compound	case	functional	remark	Cu 2p3/2 binding energy (referenced to the Fermi level, calibrated to one measured line) [eV]	binding energy offset of the copper 2p3/2 photoemission peak from the substrate's own peak [eV]
uncovered (111) face of copper	surface Cu atom (bonded to 9 Cu, and to Ga of the adsorbate; level with the adsorbate-free surface's top heavy atom; one of 2 alike) beside reacted GaI3 (split into GaI (on Cu) and 2 × I (on Cu)), coverage 1.14 per nm²	RPBE ΔSCF on r2SCAN+rVV10 geometries	its lab check passed, but had no case like this; other products may be lower	932.95	0.14